The (11-20) surface of YNi4ZnSn2 in R-3m (6.3 Å film) was studied in DFT (LDA) (remark: doubtful: it includes the strain energy of another functional's geometry), where its surface energy equals 1.80 J/m2.

Within PET-OMat-S (machine-learned potential), AlZn4Pd5 in P4/mmm is found to have a volume of 14.5 Å³/atom.

Substitutional Ga on the Nb site in 2H-niobium(IV) sulfide in P63/mmc (on 1 of 8 sublattice sites) was studied in r²SCAN-L (remark: doubtful: it includes the strain energy of another functional's geometry), where its substitution energy equals 3.73 eV.

Within HISS, a neutral Si-on-Te antisite defect in a sheet of silicon sesquitelluride (Si2Te3) (30-atom supercell) is found to have a work function of 4.86 eV.